hydroxylated α-Al2O3(0001) slab carrying 15.3 bridging OH groups per square nanometer of surface, C atom (in a molecule with no bond to the surface; bonded to 3 H and N; one of 2 alike) of intact adsorbed 1,3-dimethylimidazol-2-ylidene, coverage 0.73 per nm² | HSE06 ΔSCF on r²SCAN+rVV10 geometries | C 1s core ionization energy (relative to the vacuum level of the surface with no adsorbate, calibrated using one experimental peak): 290.98 eV